compound	system	functional	remark	result
bilayer with SnS$_2$ below and HfSSe above, AbC BaC stacking, HfSSe layered Se-Hf-S from the bottom	sites lettered from the bottom, anions in capitals, strained to a common lattice	HSE06-D3(BJ) on r2SCAN+rVV10 geometries	not checked against measurements; sensitive to the layer spacing, which this method didn't relax	E$_{tot}$ − E$_{tot}$(AbC AcB stacking) -12.04 meV per unit cell
a bilayer of HfSSe (Se-Hf-S from the bottom) on ZrS2 in AbC CbA stacking	sites lettered from the bottom, anions in capitals, strained to a common lattice	HSE06-D3(BJ) on r2SCAN+rVV10 geometries	not checked against measurements; sensitive to the layer spacing, which this method didn't relax	E$_{tot}$ − E$_{tot}$(AbC AcB stacking) 106.67 meV per unit cell
bilayer with SnS$_2$ below and ZrSSe above, AbC BaC stacking, ZrSSe layered S-Zr-Se from the bottom	sites lettered from the bottom, anions in capitals, strained to a common lattice	r2SCAN+rVV10	not checked against measurements	E$_{tot}$ − E$_{tot}$(AbC AcB stacking) -13.29 meV per unit cell; distance from the top atomic plane of the lower layer to the bottom atomic plane of the upper layer 3.021 Å; ΔV (top vacuum − bottom vacuum) -55.3 mV; in-plane rigid-layer mode frequency 18.2 cm⁻¹; out-of-plane rigid-layer mode frequency 34.3 cm⁻¹; areal density of electrons transferred from the bottom to the top layer -0.30 ×10¹² cm⁻²
AbC BaC-stacked antiparallel heterobilayer of CdI$_2$-type ZnBr$_2$ (top) and PtSe$_2$ (bottom)	sites lettered from the bottom, anions in capitals, strained to a common lattice	LDA	not checked against measurements	E$_{tot}$ − E$_{tot}$(AbC AcB stacking) -5.16 meV per unit cell; distance from the top atomic plane of the lower layer to the bottom atomic plane of the upper layer 3.055 Å; ΔV (top vacuum − bottom vacuum) 167.8 mV; in-plane rigid-layer mode frequency 14.4 cm⁻¹; out-of-plane rigid-layer mode frequency 27.5 cm⁻¹